Relaxed structures from a DFT study of these cases:
- an As dangling bond (backed by two Ga and one As) with added NH2 near the interface of Al2O3 on As-terminated GaAs(001)
- an As dangling bond (backed by two Ga and one As) near the interface of Al2O3 on As-terminated GaAs(001)

They can include metastable forms and reference structures, such as a clean host or a free molecule. Learned potentials proposed many of the starting structures, and made any amorphous part.

A periodic cell (Al56As56Ga48H5NO78, charge -1, net moment 1 μB), relaxed in r2SCAN:
244
Lattice="11.3358 0 0 0 11.3358 0 -0.0883 -0.3394 31.3893" pbc="T T T"
As 9.731 3.447 0.026
As 3.706 3.488 0.251
As 1.131 6.499 0.274
As 7.507 7.164 0.328
As 1.132 0.486 0.404
H 0.07 5.431 0.492
As 10.258 9.993 0.552
As 4.895 10.069 0.76
As 6.561 0.5 1.094
Ga 8.55 5.173 1.4
Ga 11.264 2.412 1.57
Ga 2.718 5.213 1.682
Ga 11.305 8.064 1.757
Ga 5.362 2.594 1.856
Ga 5.908 8.081 1.891
Ga 2.841 11.002 1.901
Ga 8.579 10.787 2.133
As 7.088 3.891 3.053
As 9.844 6.609 3.112
As 4.231 6.673 3.073
As 1.333 3.791 3.155
As 1.448 9.441 3.211
As 9.952 1.094 3.266
As 4.139 1.1 3.388
As 7.12 9.432 3.513
Ga 5.655 5.273 4.517
Ga 8.454 2.49 4.591
Ga 11.281 5.242 4.551
Ga 2.847 8.032 4.608
Ga 0.022 10.918 4.61
Ga 2.697 2.494 4.723
Ga 8.564 7.954 4.738
Ga 5.626 10.966 4.729
As 4.232 3.897 6.026
As 9.871 3.873 6.047
As 1.396 6.633 6.012
As 1.36 0.998 6.107
As 7.082 1.06 6.063
As 7.033 6.617 6.08
As 4.2 9.497 6.069
As 9.951 9.495 6.055
Ga 5.634 2.47 7.449
Ga 0.022 8.078 7.448
Ga 8.502 10.93 7.447
Ga 11.268 2.43 7.472
Ga 8.463 5.243 7.498
Ga 2.815 5.275 7.47
Ga 5.646 8.101 7.466
Ga 2.803 10.926 7.499
As 4.238 1.04 8.877
As 9.88 1.013 8.909
As 1.382 3.844 8.878
As 7.041 3.846 8.914
As 4.221 6.706 8.897
As 9.9 6.695 8.869
As 1.391 9.493 8.903
As 7.071 9.525 8.876
Ga 2.811 2.443 10.301
Ga 8.459 2.433 10.319
Ga 5.646 5.303 10.307
Ga 11.296 5.269 10.285
Ga 2.811 8.109 10.33
Ga 8.488 8.105 10.295
Ga 11.298 10.904 10.302
Ga 5.67 10.974 10.289
As 1.391 0.991 11.686
As 4.224 3.901 11.712
As 9.839 3.903 11.716
As 1.379 6.665 11.723
As 7.082 6.697 11.74
As 9.865 9.516 11.748
As 4.239 9.568 11.696
As 7.08 1.024 11.762
Ga 11.251 2.412 13.013
Ga 5.686 2.53 13.108
Ga 11.263 8.046 13.122
Ga 5.682 8.182 13.085
Ga 2.835 10.966 13.146
Ga 2.795 5.275 13.17
Ga 8.451 5.292 13.245
Ga 8.488 10.942 13.221
As 1.346 3.737 14.444
As 9.946 1.064 14.548
As 4.258 1.155 14.487
As 4.281 6.783 14.507
As 1.378 9.462 14.474
As 7.029 9.511 14.625
As 7.032 3.86 14.688
As 9.907 6.692 14.676
Ga 11.222 5.003 15.927
Ga 2.827 8.15 15.938
Ga 0.106 10.954 15.909
Ga 5.656 11.107 15.916
Ga 2.798 2.469 15.983
Ga 5.486 5.285 16.025
Ga 8.53 2.408 16.089
Ga 8.538 8.196 16.121
As 1.924 6.025 17.026
As 9.566 10.127 17.142
As 3.691 10.19 17.17
As 1.844 0.604 17.399
As 3.707 4.303 17.438
As 10.098 3.576 17.529
As 7.044 6.684 17.493
As 7.034 1.006 17.553
H 5.94 2.096 17.723
H 1.44 6.241 18.447
Al 8.677 5.215 18.609
Al 10.032 9.868 19.415
Al 4.245 10.322 19.513
O 9.733 6.128 19.683
Al 6.389 7.444 19.691
O 10.896 8.355 19.951
O 5.084 8.8 20.013
O 5.309 0.348 20.112
O 8.406 10.179 20.122
O 8.165 4.376 20.192
O 2.226 7.531 20.205
O 2.581 10.35 20.197
Al 7.263 0.171 20.291
O 2.731 2.012 20.3
O 5.093 6.319 20.343
Al 1.472 0.602 20.42
Al 1.188 9.102 20.389
O 0.063 10.68 20.401
O 5.467 3.307 20.479
O 8.231 1.651 20.587
Al 4.446 1.85 20.622
O 0.253 1.994 20.613
O 0.346 4.657 20.631
Al 3.935 7.616 20.669
O 2.833 4.707 20.773
Al 1.547 5.941 20.765
O 7.745 7.779 20.764
Al 7.224 3.117 20.883
Al 9.883 4.785 20.934
Al 9.593 7.445 20.906
Al 1.534 3.302 20.951
Al 4.584 4.797 21.133
Al 9.976 1.692 21.294
Al 7.872 9.264 21.844
O 9.68 3.296 22.081
O 9.605 8.931 22.135
O 7.214 10.952 22.131
O 9.744 6.093 22.167
O 1.062 9.076 22.163
O 1.753 0.647 22.293
O 4.425 1.697 22.393
O 3.756 7.79 22.398
Al 10.935 10.148 22.388
O 10.129 0.421 22.491
O 1.334 6.395 22.488
O 6.987 2.909 22.666
O 4.837 4.924 22.809
O 1.501 3.474 22.89
Al 3.375 0.386 23.01
Al 2.078 7.934 23.013
O 4.189 10.285 22.963
O 6.696 8.556 23.155
Al 4.948 8.825 23.254
Al 8.582 3.081 23.455
Al 1.366 1.837 23.598
Al 5.539 2.365 23.579
Al 1.329 5.097 23.699
Al 7.581 0.195 23.768
Al 9.563 5.972 23.893
O 11.243 10.369 24.177
O 8.657 1.557 24.252
O 8.526 4.549 24.368
O 6.087 0.861 24.466
O 2.764 1.127 24.496
Al 4.629 5.132 24.537
O 8.779 7.426 24.452
Al 10.091 0.435 24.562
O -0.029 1.851 24.612
O 11.119 5.408 24.642
O 2.748 5.663 24.592
O 8.705 10.418 24.586
O 2.08 8.517 24.662
Al 6.754 7.706 24.811
O 4.937 3.358 24.851
O 4.934 8.261 24.922
O 6.324 5.989 25.028
Al 9.146 8.893 25.37
Al 0.803 9.551 25.395
Al 7.541 4.966 25.826
Al 3.501 9.021 25.817
O 4.295 10.59 26.031
Al 5.678 0.323 26.134
Al 2.889 0.574 26.202
O 7.578 8.553 26.258
O 10.763 8.769 26.29
Al -0.003 2.016 26.418
O 4.179 5.062 26.439
Al 2.748 6.045 26.379
O 1.941 10.377 26.377
O 10.362 0.505 26.471
Al 10.839 5.159 26.483
O 9.024 5.689 26.614
O 1.742 1.943 26.749
Al 4.749 3.408 26.659
O 4.493 1.551 26.798
O 10.602 3.504 26.946
O 6.58 3.868 26.866
O 1.153 5.628 26.967
O 3.179 7.697 26.966
O 7.024 0.07 27.112
Al 7.709 8.417 27.986
Al 11.145 8.679 28.119
Al 10.41 0.28 28.243
O 3.671 3.188 28.371
Al 8.858 5.716 28.405
Al 1.809 2.425 28.498
O 7.407 6.753 28.477
O 11.246 1.783 28.625
Al 6.798 3.676 28.643
O 9.428 8.523 28.597
Al 4.448 1.438 28.717
O 10.571 5.525 28.675
O 1.069 7.624 28.695
O 0.267 10.326 28.659
Al 2.982 7.727 28.766
Al 6.999 0.101 28.864
O 2.684 0.891 28.929
O 6.119 2.11 28.905
O 8.467 4.08 28.867
Al 1.065 5.753 28.924
Al 10.573 3.545 29.031
O 5.149 -0.184 29.07
O 8.94 -0.115 29.061
O 1.078 3.907 29.13
O 2.926 5.913 29.068
O 5.627 4.911 29.296
O 4.851 7.818 29.282
O 7.123 9.498 29.265
O 2.971 9.448 29.377
Al 3.907 4.495 29.61
Al 1.805 10.785 29.558
Al 6.092 6.583 29.731
Al 4.774 9.571 29.749
Al 8.845 9.648 29.968
H 6.651 1.595 30.638
N 7.16 0.725 30.784
H 8.111 1.068 31.001

A periodic cell (Al56As56Ga48H5NO78, charge +1, net moment 1 μB), relaxed in r2SCAN:
244
Lattice="11.3358 0 0 0 11.3358 0 -0.0883 -0.3394 31.3893" pbc="T T T"
As 10.112 3.956 0.188
As 3.625 3.527 0.265
As 1.184 6.578 0.298
As 7.497 7.285 0.349
As 0.847 0.369 0.392
H 11.224 5.132 0.354
As 10.29 9.993 0.595
As 4.823 10.116 0.77
As 6.506 0.551 1.099
Ga 8.462 5.356 1.571
Ga 11.264 2.438 1.732
Ga 2.696 5.256 1.717
Ga 5.284 2.646 1.837
Ga 0.026 8.027 1.851
Ga 5.856 8.142 1.917
Ga 2.723 10.982 1.921
Ga 8.539 10.852 2.192
As 7.028 3.919 3.058
As 4.208 6.714 3.098
As 1.341 3.835 3.223
As 9.831 6.673 3.202
As 9.9 1.141 3.322
As 1.414 9.456 3.291
As 4.068 1.122 3.355
As 7.097 9.466 3.532
Ga 8.395 2.554 4.643
Ga 5.625 5.319 4.556
Ga 11.258 5.262 4.624
Ga 2.846 8.05 4.669
Ga -0.007 10.955 4.675
Ga 5.58 11.008 4.729
Ga 2.702 2.521 4.774
Ga 8.531 8.018 4.81
As 1.376 6.664 6.046
As 1.343 1.036 6.136
As 7.032 1.097 6.072
As 4.22 3.935 6.054
As 9.836 3.903 6.083
As 7.008 6.65 6.107
As 4.186 9.535 6.09
As 9.922 9.546 6.102
Ga 5.61 2.507 7.489
Ga 11.244 2.459 7.512
Ga 2.793 5.303 7.51
Ga 8.435 5.28 7.54
Ga -0.001 8.112 7.488
Ga 5.622 8.134 7.501
Ga 2.782 10.956 7.533
Ga 8.461 10.977 7.484
As 9.851 1.046 8.929
As 4.215 1.07 8.895
As 1.359 3.872 8.898
As 7.019 3.876 8.937
As 4.199 6.736 8.915
As 9.878 6.728 8.888
As 1.374 9.522 8.922
As 7.046 9.558 8.895
Ga 2.787 2.469 10.327
Ga 8.437 2.465 10.35
Ga 5.624 5.332 10.331
Ga 11.275 5.299 10.311
Ga 8.465 8.136 10.319
Ga 11.275 10.931 10.323
Ga 5.646 11.004 10.316
Ga 2.79 8.136 10.358
As 1.37 1.015 11.696
As 4.204 3.926 11.721
As 9.82 3.932 11.73
As 1.362 6.689 11.734
As 4.218 9.595 11.709
As 7.06 1.049 11.774
As 7.062 6.724 11.751
As 9.846 9.541 11.757
Ga 11.233 2.437 13.024
Ga 5.666 2.556 13.12
Ga 11.244 8.069 13.134
Ga 5.661 8.206 13.097
Ga 2.777 5.297 13.184
Ga 2.814 10.99 13.162
Ga 8.469 10.964 13.233
Ga 8.431 5.318 13.261
As 1.334 3.754 14.447
As 9.932 1.083 14.548
As 4.24 1.178 14.492
As 4.263 6.803 14.511
As 1.361 9.48 14.477
As 7.015 9.53 14.627
As 7.016 3.879 14.692
As 9.894 6.712 14.679
Ga 11.208 5.017 15.926
Ga 2.808 8.167 15.942
Ga 0.09 10.97 15.91
Ga 5.644 11.127 15.912
Ga 2.784 2.489 15.993
Ga 5.47 5.304 16.026
Ga 8.516 2.422 16.089
Ga 8.526 8.212 16.12
As 1.905 6.041 17.024
As 9.544 10.15 17.132
As 3.681 10.203 17.156
As 1.831 0.614 17.399
As 3.693 4.324 17.439
As 7.022 1.021 17.547
As 10.098 3.576 17.519
As 7.039 6.693 17.476
H 5.927 2.109 17.724
H 1.408 6.251 18.444
Al 8.674 5.22 18.581
Al 10.042 9.871 19.394
Al 4.257 10.315 19.49
O 9.737 6.134 19.649
Al 6.403 7.443 19.678
O 10.91 8.358 19.93
O 5.098 8.798 19.997
O 5.318 0.338 20.099
O 8.42 10.179 20.116
O 8.171 4.378 20.168
O 2.245 7.539 20.183
O 2.595 10.351 20.179
Al 7.271 0.169 20.268
O 2.746 2.014 20.273
O 5.114 6.314 20.338
Al 1.487 0.603 20.377
Al 1.205 9.104 20.364
O 0.07 10.681 20.39
O 5.477 3.299 20.454
O 8.243 1.647 20.568
Al 4.458 1.843 20.597
O 0.267 1.993 20.587
O 0.357 4.661 20.596
Al 3.953 7.61 20.649
O 2.844 4.714 20.743
Al 1.557 5.947 20.719
Al 7.233 3.113 20.85
O 7.757 7.78 20.752
Al 1.548 3.307 20.902
Al 9.893 4.784 20.89
Al 9.603 7.447 20.873
Al 4.594 4.787 21.107
Al 9.989 1.692 21.263
Al 7.889 9.266 21.825
O 9.696 3.297 22.053
O 9.753 6.09 22.128
O 9.62 8.929 22.126
O 1.081 9.081 22.141
O 7.217 10.948 22.118
O 1.771 0.638 22.261
Al 10.953 10.151 22.348
O 4.438 1.682 22.373
O 3.78 7.779 22.382
O 10.144 0.428 22.477
O 1.35 6.399 22.45
O 6.997 2.904 22.64
O 1.52 3.473 22.845
O 4.842 4.869 22.793
Al 3.385 0.378 22.987
Al 2.097 7.936 22.976
O 4.176 10.265 23.025
O 6.716 8.549 23.153
Al 4.968 8.811 23.243
Al 8.592 3.075 23.416
Al 1.384 1.839 23.538
Al 5.545 2.374 23.55
Al 1.347 5.091 23.637
Al 7.584 0.198 23.749
Al 9.561 5.963 23.841
O 11.257 10.372 24.148
O 8.668 1.56 24.233
O 8.538 4.537 24.35
O 8.784 7.401 24.448
Al 10.103 0.437 24.498
O 6.096 0.868 24.461
O 2.768 1.137 24.474
Al 4.633 5.111 24.513
O -0.005 1.862 24.564
O 11.126 5.393 24.587
O 2.755 5.64 24.565
O 2.094 8.49 24.642
O 8.713 10.423 24.573
Al 6.766 7.688 24.8
O 4.962 3.346 24.854
O 4.951 8.24 24.917
O 6.325 5.969 25.022
Al 9.155 8.889 25.331
Al 0.821 9.54 25.348
Al 7.542 4.94 25.799
Al 3.519 9.005 25.788
O 4.305 10.58 26.032
Al 5.689 0.318 26.118
Al 2.902 0.548 26.157
Al 0.036 2.015 26.338
Al 2.744 6.044 26.333
O 7.604 8.536 26.258
O 10.777 8.76 26.252
O 10.383 0.533 26.442
O 4.158 5.04 26.442
Al 10.846 5.146 26.387
O 1.947 10.36 26.355
Al 4.751 3.396 26.647
O 9.036 5.64 26.612
O 4.497 1.536 26.816
O 1.749 1.887 26.783
O 10.654 3.499 26.925
O 6.583 3.867 26.886
O 1.137 5.639 26.935
O 3.182 7.685 26.954
O 7.021 0.069 27.122
Al 7.748 8.404 27.983
Al 11.171 8.674 28.055
Al 10.426 0.309 28.197
O 3.681 3.168 28.393
Al 8.868 5.667 28.393
Al 1.814 2.408 28.517
O 7.447 6.74 28.504
Al 6.804 3.656 28.649
O 9.474 8.526 28.587
O 0.259 10.327 28.621
Al 4.454 1.423 28.73
O 11.225 1.797 28.686
O 10.569 5.503 28.713
O 1.067 7.612 28.68
Al 2.978 7.713 28.748
Al 6.999 0.085 28.866
Al 10.592 3.554 28.909
O 8.502 4.012 28.882
Al 1.063 5.744 28.861
O 6.13 2.094 28.961
O 5.157 -0.202 29.093
O 8.975 -0.07 29.057
O 2.674 0.898 29.051
O 1.086 3.911 29.107
O 2.917 5.908 29.082
O 5.647 4.908 29.343
O 4.857 7.827 29.288
O 7.205 9.503 29.275
O 2.941 9.437 29.377
Al 1.768 10.763 29.538
Al 3.908 4.493 29.605
Al 6.107 6.597 29.731
Al 4.723 9.57 29.764
Al 8.932 9.682 29.902
H 6.888 1.64 30.648
N 7.239 0.698 30.809
H 8.228 0.806 31.024

A periodic cell (Al56As56Ga48H5NO78, charge +2), relaxed in r2SCAN:
244
Lattice="11.3358 0 0 0 11.3358 0 -0.0883 -0.3394 31.3893" pbc="T T T"
As 10.097 3.974 0.204
As 3.612 3.528 0.277
As 1.118 6.533 0.312
As 0.834 0.379 0.397
H 11.275 5.252 0.394
As 7.495 7.303 0.356
As 10.277 10.003 0.595
As 4.815 10.127 0.774
As 6.502 0.558 1.095
Ga 8.456 5.368 1.568
Ga 11.244 2.445 1.723
Ga 2.678 5.252 1.72
Ga 5.279 2.647 1.837
Ga 0.002 8.035 1.846
Ga 5.846 8.153 1.916
Ga 2.714 10.991 1.92
Ga 8.528 10.859 2.19
As 7.021 3.927 3.057
As 4.192 6.722 3.093
As 1.324 3.836 3.231
As 9.817 6.682 3.213
As 9.887 1.148 3.327
As 1.405 9.458 3.286
As 4.059 1.128 3.358
As 7.085 9.474 3.534
Ga 5.612 5.324 4.546
Ga 8.383 2.564 4.639
Ga 11.246 5.268 4.623
Ga 2.833 8.053 4.664
Ga 5.568 11.014 4.725
Ga 11.318 10.958 4.668
Ga 2.69 2.521 4.772
Ga 8.517 8.028 4.813
As 4.212 3.938 6.047
As 1.368 6.667 6.044
As 1.334 1.035 6.134
As 7.024 1.1 6.068
As 9.827 3.906 6.082
As 6.996 6.652 6.104
As 4.176 9.538 6.085
As 9.915 9.549 6.102
Ga 5.602 2.511 7.481
Ga 11.235 2.462 7.503
Ga 2.786 5.306 7.502
Ga 8.425 5.283 7.533
Ga -0.007 8.113 7.483
Ga 5.612 8.137 7.493
Ga 2.773 10.958 7.526
Ga 8.455 10.983 7.475
As 9.848 1.047 8.921
As 4.212 1.069 8.886
As 1.357 3.871 8.889
As 7.015 3.875 8.93
As 4.194 6.736 8.908
As 9.873 6.723 8.884
As 1.37 9.521 8.917
As 7.041 9.558 8.883
Ga 2.785 2.473 10.316
Ga 8.432 2.462 10.339
Ga 5.617 5.332 10.32
Ga 11.271 5.295 10.306
Ga 2.787 8.138 10.349
Ga 8.458 8.135 10.303
Ga 11.273 10.935 10.309
Ga 5.645 11.004 10.302
As 1.375 1.011 11.682
As 4.206 3.922 11.71
As 9.821 3.917 11.728
As 1.365 6.684 11.726
As 7.062 6.718 11.734
As 9.845 9.539 11.738
As 4.227 9.589 11.696
As 7.058 1.047 11.766
Ga 11.246 2.428 13.022
Ga 5.667 2.555 13.114
Ga 11.237 8.073 13.116
Ga 5.662 8.193 13.085
Ga 2.83 10.995 13.14
Ga 2.783 5.297 13.175
Ga 8.421 5.308 13.242
Ga 8.471 10.956 13.213
As 1.339 3.756 14.437
As 1.381 9.474 14.438
As 9.918 1.075 14.542
As 4.238 1.185 14.482
As 4.268 6.8 14.502
As 7.004 9.541 14.609
As 7.013 3.88 14.686
As 9.889 6.704 14.651
Ga 11.21 5.027 15.911
Ga 2.817 8.174 15.928
Ga 0.147 11.01 15.86
Ga 5.637 11.135 15.904
Ga 2.785 2.498 15.991
Ga 5.464 5.302 16.027
Ga 8.523 2.436 16.079
Ga 8.467 8.173 16.083
As 1.897 6.063 17.009
As 9.77 9.918 17.108
As 3.694 10.198 17.153
As 1.848 0.615 17.392
As 3.676 4.344 17.442
As 7.072 0.983 17.516
As 10.12 3.575 17.5
As 7.033 6.675 17.497
H 6.012 2.079 17.739
H 1.401 6.298 18.422
Al 8.705 5.216 18.578
Al 10.061 9.863 19.433
Al 4.27 10.275 19.499
O 9.754 6.131 19.655
Al 6.417 7.411 19.72
O 10.929 8.347 19.95
O 5.095 8.748 20.008
O 5.344 0.303 20.08
O 8.199 4.361 20.144
O 8.434 10.163 20.097
O 2.759 2.002 20.25
O 2.267 7.516 20.206
O 2.603 10.336 20.166
Al 7.289 0.141 20.303
Al 1.507 0.59 20.403
O 5.501 3.261 20.409
O 5.157 6.27 20.438
Al 1.225 9.089 20.377
O 0.089 10.674 20.393
O 8.27 1.622 20.545
Al 4.472 1.806 20.573
O 0.287 1.981 20.588
O 0.379 4.65 20.589
Al 1.571 5.934 20.749
Al 3.969 7.563 20.694
Al 7.264 3.089 20.814
O 2.868 4.706 20.778
O 7.774 7.771 20.775
Al 1.563 3.29 20.908
Al 9.913 4.776 20.895
Al 9.619 7.437 20.891
Al 4.616 4.712 21.12
Al 10.009 1.682 21.265
Al 7.896 9.247 21.866
O 9.717 3.291 22.044
O 9.766 6.079 22.137
O 9.634 8.924 22.131
O 7.233 10.935 22.118
O 1.098 9.075 22.152
O 1.804 0.633 22.266
O 4.444 1.695 22.344
O 3.794 7.724 22.429
Al 10.967 10.141 22.368
O 10.166 0.42 22.474
O 1.349 6.391 22.471
O 7.033 2.917 22.593
O 4.871 4.543 22.836
O 1.523 3.467 22.85
Al 3.431 0.396 23.009
Al 2.1 7.927 23.002
O 4.167 10.25 22.953
O 6.707 8.537 23.159
Al 4.962 8.815 23.262
Al 8.601 3.083 23.403
Al 1.389 1.828 23.538
Al 5.477 2.608 23.454
Al 1.342 5.079 23.656
Al 7.54 0.246 23.752
Al 9.562 5.967 23.855
O 8.673 1.57 24.219
O 11.245 10.36 24.164
O 8.528 4.541 24.343
O 6.061 0.951 24.419
O 8.781 7.411 24.447
Al 10.087 0.436 24.493
O 2.774 1.15 24.48
O -0.005 1.854 24.555
Al 4.622 5.077 24.561
O 11.127 5.394 24.605
O 2.783 5.631 24.555
O 8.685 10.438 24.561
O 2.091 8.487 24.663
Al 6.757 7.692 24.812
O 4.955 3.34 24.939
O 4.95 8.26 24.938
O 6.303 5.96 24.99
Al 9.146 8.908 25.327
Al 0.817 9.542 25.369
Al 7.527 4.936 25.795
Al 3.516 9.035 25.809
O 4.308 10.616 25.988
Al 5.679 0.385 26.073
Al 2.903 0.566 26.164
Al 0.028 2.021 26.325
Al 2.749 6.073 26.332
O 7.599 8.537 26.26
O 10.766 8.768 26.264
O 10.376 0.54 26.442
Al 10.842 5.16 26.415
O 1.959 10.362 26.365
O 4.155 5.067 26.474
O 9.015 5.642 26.603
Al 4.734 3.412 26.71
O 4.472 1.547 26.845
O 1.735 1.891 26.791
O 10.649 3.502 26.924
O 6.578 3.9 26.92
O 1.15 5.649 26.93
O 3.183 7.707 26.969
O 6.994 0.108 27.102
Al 7.741 8.406 27.984
Al 11.159 8.681 28.068
Al 10.416 0.32 28.197
O 3.668 3.187 28.411
Al 8.855 5.676 28.382
Al 1.794 2.416 28.525
O 7.436 6.744 28.509
O 9.463 8.53 28.599
O 0.249 10.337 28.626
Al 4.442 1.428 28.741
O 11.209 1.807 28.705
Al 6.805 3.671 28.676
O 10.567 5.519 28.662
O 1.06 7.621 28.687
Al 6.985 0.09 28.844
Al 2.973 7.725 28.761
Al 10.579 3.561 28.9
O 8.511 4.021 28.899
Al 1.064 5.754 28.853
O 8.958 -0.063 29.045
O 6.112 2.115 28.974
O 5.148 -0.194 29.098
O 2.66 0.913 29.067
O 1.069 3.924 29.111
O 2.909 5.924 29.111
O 4.849 7.836 29.301
O 7.19 9.511 29.265
O 5.642 4.918 29.373
O 2.933 9.448 29.39
Al 1.758 10.773 29.542
Al 3.9 4.507 29.628
Al 6.1 6.61 29.74
Al 4.718 9.581 29.768
Al 8.914 9.696 29.9
H 6.858 1.634 30.63
N 7.225 0.699 30.802
H 8.213 0.829 31.018

A periodic cell (Al56As56Ga48H5NO78), relaxed in r2SCAN:
244
Lattice="11.3358 0 0 0 11.3358 0 -0.0883 -0.3394 31.3893" pbc="T T T"
As 9.704 3.473 0.036
As 3.683 3.483 0.259
As 1.157 6.507 0.29
As 7.531 7.24 0.327
As 0.876 0.353 0.393
H 0.086 5.443 0.49
As 10.331 9.966 0.584
As 4.85 10.088 0.771
As 6.546 0.508 1.094
Ga 8.554 5.22 1.41
Ga 11.181 2.458 1.632
Ga 2.719 5.208 1.702
Ga 0.045 8.006 1.847
Ga 5.339 2.607 1.862
Ga 5.898 8.102 1.9
Ga 2.746 10.961 1.913
Ga 8.586 10.835 2.167
As 7.071 3.914 3.044
As 9.831 6.618 3.138
As 4.232 6.678 3.078
As 1.322 3.797 3.17
As 9.94 1.113 3.317
As 1.434 9.432 3.285
As 4.078 1.1 3.355
As 7.126 9.448 3.509
Ga 5.647 5.28 4.533
Ga 8.414 2.519 4.613
Ga 11.27 5.241 4.577
Ga 2.866 8.017 4.646
Ga 2.682 2.498 4.738
Ga 0.002 10.926 4.667
Ga 5.597 10.979 4.71
Ga 8.548 7.967 4.762
As 4.219 3.902 6.028
As 1.387 6.632 6.026
As 1.355 1.007 6.13
As 7.048 1.069 6.058
As 9.855 3.878 6.06
As 7.022 6.622 6.091
As 4.203 9.505 6.076
As 9.93 9.498 6.08
Ga 11.254 2.436 7.492
Ga 5.616 2.479 7.462
Ga 2.805 5.274 7.487
Ga 8.452 5.251 7.515
Ga 0.013 8.08 7.467
Ga 5.64 8.106 7.483
Ga 2.799 10.929 7.516
Ga 8.475 10.942 7.458
As 4.229 1.044 8.886
As 9.861 1.018 8.912
As 1.371 3.847 8.887
As 7.029 3.85 8.918
As 4.211 6.709 8.901
As 9.891 6.699 8.878
As 1.385 9.495 8.909
As 7.059 9.532 8.886
Ga 2.799 2.445 10.313
Ga 8.446 2.438 10.33
Ga 5.636 5.307 10.315
Ga 11.287 5.272 10.299
Ga 2.802 8.11 10.341
Ga 8.48 8.11 10.305
Ga 11.287 10.907 10.306
Ga 5.66 10.979 10.303
As 1.379 0.992 11.688
As 4.215 3.904 11.714
As 9.829 3.906 11.72
As 1.372 6.667 11.727
As 7.073 6.7 11.742
As 4.229 9.57 11.701
As 7.072 1.027 11.768
As 9.858 9.519 11.75
Ga 11.242 2.414 13.017
Ga 5.677 2.534 13.113
Ga 11.256 8.049 13.126
Ga 5.673 8.184 13.089
Ga 2.788 5.277 13.176
Ga 8.481 10.944 13.226
Ga 2.825 10.968 13.151
Ga 8.442 5.295 13.25
As 1.34 3.737 14.444
As 9.94 1.065 14.548
As 4.249 1.158 14.487
As 4.273 6.785 14.508
As 1.37 9.463 14.475
As 7.023 9.511 14.624
As 7.025 3.861 14.689
As 9.901 6.693 14.675
Ga 11.216 5.003 15.925
Ga 2.819 8.15 15.939
Ga 0.099 10.953 15.91
Ga 5.651 11.109 15.912
Ga 2.792 2.471 15.986
Ga 5.479 5.287 16.026
Ga 8.524 2.408 16.088
Ga 8.533 8.195 16.119
As 1.915 6.026 17.023
As 9.556 10.129 17.137
As 3.688 10.189 17.163
As 1.838 0.602 17.398
As 3.701 4.305 17.437
As 7.03 1.006 17.549
As 10.098 3.571 17.524
As 7.043 6.683 17.486
H 5.936 2.096 17.722
H 1.424 6.241 18.444
Al 8.677 5.213 18.598
Al 10.037 9.865 19.406
Al 4.253 10.315 19.502
O 9.736 6.128 19.669
Al 6.398 7.44 19.686
O 10.904 8.353 19.943
O 5.093 8.796 20.005
O 5.315 0.341 20.106
O 8.414 10.177 20.122
O 8.169 4.374 20.184
O 2.237 7.532 20.195
O 2.589 10.347 20.187
Al 7.268 0.168 20.283
O 2.74 2.011 20.287
O 5.106 6.313 20.341
Al 1.481 0.6 20.396
Al 1.198 9.1 20.377
O 0.068 10.678 20.396
O 5.473 3.302 20.47
O 8.237 1.647 20.579
Al 4.453 1.845 20.611
O 0.26 1.992 20.599
O 0.353 4.656 20.615
Al 1.553 5.941 20.744
Al 3.946 7.609 20.658
O 2.84 4.708 20.759
O 7.753 7.778 20.76
Al 7.229 3.113 20.871
Al 1.542 3.302 20.927
Al 9.889 4.782 20.916
Al 9.6 7.443 20.893
Al 4.59 4.791 21.125
Al 9.983 1.691 21.28
Al 7.883 9.263 21.837
O 9.688 3.295 22.071
O 9.616 8.929 22.133
O 7.218 10.948 22.127
O 9.75 6.089 22.152
O 1.073 9.076 22.152
O 1.762 0.639 22.274
O 4.434 1.685 22.385
O 3.77 7.781 22.389
Al 10.947 10.15 22.369
O 10.139 0.425 22.485
O 1.343 6.394 22.471
O 6.992 2.904 22.658
O 4.841 4.899 22.806
O 1.512 3.47 22.867
Al 3.38 0.377 22.995
Al 2.09 7.932 22.993
O 4.186 10.271 22.991
O 6.71 8.55 23.156
Al 4.961 8.813 23.248
Al 8.588 3.076 23.44
Al 1.375 1.835 23.565
Al 5.543 2.362 23.57
Al 1.338 5.09 23.67
Al 7.585 0.194 23.762
Al 9.564 5.963 23.873
O 8.664 1.556 24.245
O 11.256 10.374 24.162
O 8.533 4.539 24.366
Al 10.1 0.437 24.533
O 6.095 0.86 24.471
O 2.766 1.127 24.481
Al 4.633 5.117 24.53
O 8.781 7.41 24.451
O -0.013 1.857 24.59
O 11.124 5.395 24.618
O 2.75 5.647 24.582
O 2.091 8.502 24.65
O 8.715 10.419 24.581
Al 6.764 7.693 24.808
O 4.946 3.345 24.855
O 4.946 8.244 24.919
O 6.328 5.976 25.031
Al 9.152 8.888 25.349
Al 0.816 9.544 25.368
Al 7.545 4.95 25.822
Al 3.514 9.005 25.8
O 4.303 10.578 26.027
Al 5.685 0.314 26.134
Al 2.897 0.554 26.172
O 7.596 8.547 26.261
O 10.773 8.76 26.264
Al 0.021 2.018 26.38
O 4.168 5.045 26.442
Al 10.844 5.14 26.44
Al 2.744 6.037 26.359
O 1.947 10.363 26.368
O 10.373 0.523 26.458
O 9.039 5.666 26.616
Al 4.748 3.394 26.657
O 4.487 1.533 26.81
O 1.75 1.9 26.774
O 10.633 3.495 26.948
O 6.575 3.868 26.879
O 1.145 5.627 26.958
O 3.182 7.686 26.958
O 7.024 0.06 27.127
Al 7.737 8.42 27.989
Al 11.163 8.671 28.075
Al 10.421 0.305 28.219
O 3.665 3.174 28.381
Al 8.868 5.695 28.403
Al 1.8 2.411 28.516
O 7.43 6.755 28.484
O 9.462 8.529 28.595
O 0.256 10.322 28.627
Al 4.439 1.427 28.727
O -0.081 1.787 28.665
Al 6.789 3.675 28.654
O 10.571 5.511 28.717
O 1.069 7.616 28.683
Al 2.98 7.715 28.752
Al 7 0.083 28.875
O 6.1 2.114 28.924
O 8.463 4.065 28.873
Al 1.064 5.746 28.897
O 2.667 0.895 29.033
Al 10.587 3.548 29.036
O 5.147 -0.2 29.077
O 8.967 -0.077 29.072
O 1.089 3.909 29.142
O 2.924 5.91 29.075
O 5.629 4.921 29.33
O 4.855 7.831 29.284
O 7.192 9.507 29.286
O 2.943 9.437 29.381
Al 1.767 10.761 29.544
Al 3.901 4.488 29.607
Al 6.107 6.602 29.726
Al 4.728 9.574 29.764
Al 8.921 9.683 29.928
H 6.624 1.585 30.62
N 7.148 0.726 30.786
H 8.09 1.092 31.007
